Compound; Space group; System; Theory; Result
KO; P-62m; -; HSE06@PBE; calculated E_gap 4.01 eV
CdZnSeTe; P3m1; +0.8% uniaxial strain parallel to [112̄0]; GGA-PBEsol; mean transverse strain ε_trans -0.256 %